Simulation summary

crystal & symmetry & method & remark & mixing enthalpy with respect to I4/mmm MgAg$_2$Cu and I4/mmm MgCd$_2$Cu [meV atom⁻¹] \\
\hline
AgCdCuMg & F222 & PBEsol & doubtful: the cell and its end members may not have kept one structure & -23.53 \\